Simulation summary

a Σ3(111) grain boundary in Cu, second form, with S in hole 1 and its roomy atom taken out and its tight atom taken out, in a 4-fold cell was studied in PET-MAD (a learned potential), where its segregation energy per defect equals -0.488 eV, its boundary energy equals 0.756 J/m² and its excess volume equals 1.01 Å.